First-principles data

MACE-MPA-0 (machine-learned potential) run on Ni2CoIrSc4 (R-3m) finished: K0 = 127 GPa
PET-MAD-S 1.6 (machine-learned potential) run on Sn2SeTe (Pmc2_1) finished: K0 = 21 GPa